monoclinic hafnium oxide (space group #14), complex of a substitutional Ta impurity at the Hf site and a substitutional Lu impurity at the Hf site (Ta_Hf–Lu_Hf), charge -1, spin 1/2, about C1 symmetry, nucleus: Hf with 7 O at 2.01 to 2.27 Å, 3.39 Å from the atom with the most spin by PBEsol on HSE06 geometries (remark: hardly checked against measurements for such a metal; the isotropic part lacks core polarization) → isotropic hyperfine coupling constant of ¹⁷⁷Hf 3.03 MHz, ¹⁷⁷Hf dipolar HFC A_dip (A∥ = A_iso + 2A_dip) 0.71 MHz
a-InGaO (In:Ga = 2:1), O atom (bonded to 4 In; to 4 In and 1 Ga without the defect; 3.95 Å from the defect) at interstitial H (charge -1; as a hydroxyl; nearest metals In at 2.4 Å, In at 2.5 Å, In at 2.5 Å, In at 2.6 Å and Ga at 3.0 Å) by HSE06 on r2SCAN geometries (remark: such values missed their lab check; a learned potential made the glass; metals trap two of the electrons, and in HSE06 such forms are almost never as stable as charge +1; includes a lasting rearrangement of the glass; the sign means little, as η is near 1) → C_Q (e²qQ/h) of ¹⁷O -1.41 MHz
ZrSiO4 (space group I41/amd), Au on Zr's site by HSE06 → distance between Au and its nearest neighbor O in the 0 charge state 1.99 angstrom, gold displacement from the lattice site in the 0 charge state 0.36 angstrom, distance between Au and its nearest neighbor O in the -1 charge state 2.02 angstrom, gold displacement from the lattice site in the -1 charge state 0.13 angstrom, distance between Au and its nearest neighbor O in the -2 charge state 2.19 angstrom, gold displacement from the lattice site in the -2 charge state 0.00 angstrom
a-GaZnO (Ga:Zn = 1:1), O atom (bonded to 2 Ga and 1 Zn; 3.13 Å from the defect) at an O vacancy holding one H (charge -1; as H on metal; the missing O was bonded to 2 Ga and 1 Zn; nearest metals Zn at 1.7 Å, Ga at 1.7 Å, Ga at 2.1 Å, Zn at 3.4 Å and Ga at 3.5 Å) by HSE06 on r2SCAN geometries (remark: such values missed their lab check; a learned potential made the glass; metals trap two of the electrons) → C_Q (e²qQ/h) of ¹⁷O 5.67 MHz
B4 zinc oxide, substitutional Pb impurity at the Zn site (Pb_Zn), total magnetization (μB): 0 for q = +2, 1 for q = +1 by r²SCAN (remark: this method missed its lab check) → double donor level (2+/+) above Ev 0.14 eV, double donor level (2+/+) below Ec 1.12 eV
Al₇BN₈ (space group #8), substitutional Er impurity at the Al site (Er_Al), atomically ordered alloy, substitution at the 4b Wyckoff site, 4 neighbouring N atoms, average site–N distance 1.90 Å by r²SCAN → Bader charge on Er for defect charge state q = +2 1.97 e, Bader charge on Er for defect charge state q = 0 1.90 e
zinc-blende silicon carbide, substitutional Au impurity at the Si site (Au_Si), 3C polytype, charge -1, spin 1, about C3v symmetry, nucleus: C with 4 Si at 1.87 to 1.90 Å, 4.78 Å from the atom with the most spin, mean of 6 alike by r2SCAN on HSE06 geometries (remark: the ground state is unsure; in a test radical the isotropic part was over 25% off the all-electron value) → isotropic ¹³C hyperfine coupling constant 10.3 MHz, ¹³C anisotropic hyperfine parameter b (A∥ = a + 2b) 1.86 MHz
α-silicon nitride, substitutional C impurity at the Si site (C_Si), substitutional on Wyckoff letter c (multiplicity 6), nitrogen coordination number 4, mean neighbour distance 1.74 Å by r2SCAN with HSE06 band edges → highest stable defect charge state 1 e
one-electron reduction of the dication [Cu(C₁₀H₈N₂)(H₂O)₄]²⁺ in water, yielding the monocation [Cu(C₁₀H₈N₂)(H₂O)₂]⁺ plus 2 free H₂O, ligand, in any protonation state: 2,2′-bipyridine by PBE0-D3(BJ)/SMD//B3LYP-D4 with no outer waters and a literature proton hydration energy (remark: the same calculation in ωB97M-V/SMD missed its lab check; the method's mean absolute error on like measurements is 0.38 V) → standard reduction potential vs. SHE 0.24 V
ordered Hf₀.₅Zr₀.₅O₂ (space group #7), complex of a vacancy on the O sublattice and a vacancy on the O sublattice (V_O–V_O), two O sites: 2 Hf + 1 Zr at d̄ = 2.11 Å, and 2 Hf + 2 Zr at d̄ = 2.19 Å, M = 1 μB (q = -1), 0 μB (q = -2), metastable at q = -1 by r²SCAN (remark: one charge is never the lowest (negative U); such energies were too low in their lab check) → vertical photoionization energy for electron emission from charge state -2 1.10 eV
amorphous indium gallium zinc oxide with an atomic ratio of In:Ga:Zn = 5:1:3, O atom (bonded to 3 In and 1 Zn; 3.97 Å from the defect) at an O vacancy holding two H (charge 0; as two H on metals; the missing O was bonded to 2 In, 1 Ga and 1 Zn; nearest metals Zn at 2.1 Å, Ga at 2.1 Å, In at 2.2 Å, In at 2.3 Å and In at 3.4 Å) by HSE06 on r2SCAN geometries (remark: such values missed their lab check; a learned potential made the glass) → C_Q (e²qQ/h) of ¹⁷O 2.27 MHz
amorphous In-Ga-Zn oxide (In:Ga:Zn = 1:4:1), In atom (bonded to 6 O; 3.64 Å from the defect) at an O vacancy (charge +2; the missing O was bonded to 2 Ga and 1 Zn; nearest metals Zn at 2.0 Å, Ga at 2.4 Å, Ga at 3.0 Å, Zn at 3.5 Å and In at 3.6 Å) by r²SCAN (remark: such values missed their lab check, which had only other elements; a learned potential made the glass) → ¹¹⁵In NMR quadrupolar coupling parameter C_Q -126 MHz, EFG asymmetry parameter η 0.87